First-principles data

Formula & Space group & Case & Functional & Result \\
\hline
monoclinic AlGaO3 & C2/m & - & DFT-PBEsol & average distance from the Al site to its 6 nearest neighbors 1.929 Å \\
ScIrSi3 & I4mm & on the lattice of LaIrSi3 & LAK & N(E) within ~0.2 eV of E$_{F}$ 0.271 states/eV per atom \\
Mo$_{3}$WS$_{3}$Te$_{5}$ & No. 8 & +2.4% shear deformation between [010] and [001] & DFT (LDA) & calculated VBM–CBM gap 0.47 eV \\
NbHfNO$_{3}$ & No. 4 & (001) in-plane biaxial strain of -1.5%, no out-of-plane cell relaxation & GLLB-SC & calculated VBM–CBM gap 4.47 eV \\
Al$_{3}$HgNi$_{12}$ & No. 123 & - & DFT (LDA) & N(E) within ~0.4 eV of E$_{F}$ 1.037 states/eV per atom; spin polarisation near the Fermi level -20.42 %; highest spin magnetic moment among all atomic sites 0.213 μ_B \\
VCoS$_{4}$ & No. 65 & - & PW91 & average volume per atom 16.5 Å^3/atom \\
CoAg3 & Pmm2 & +1.5% uniaxial strain along [100] & PW91 & total magnetic moment per atom 0.43 μB/atom \\
YBCO (YBa2Cu3O7) & - & +0.5% biaxial strain in the (001) plane & DFT-r2SCAN & N(E) within ~0.4 eV of E$_{F}$ 0.254 states/eV per atom; E$_{strain}$ 0.651 meV per atom; mean in-plane normal stress in the tension-positive convention 1.571 GPa \\
α-quartz SiO$_{2}$ & No. 154 & uniaxially strained by +2% along [11-20], zero transverse strain & DFT-PBEsol & average distance from each atom to its closest neighbor 1.621 Å; shortest Si–neighbor distance in the first coordination shell 1.621 Å; distance from Si to its farthest first-shell neighbor 1.625 Å \\
MgGeSn$_{4}$O$_{6}$ & No. 99 & - & DFT (LDA) & directional harmonic mean hole mass ⟨1/m$_{h}$*⟩⁻¹ 1.659 m₀ \\
AgPAsI & No. 25 & - & DFT-PBEsol & N(E) within ~0.4 eV of E$_{F}$ 0.331 states/eV per atom \\
Ga$_{3}$In$_{4}$P$_{7}$ & No. 160 & - & PET-OMat-S (machine-learned potential) & average volume per atom 24.0 Å^3/atom \\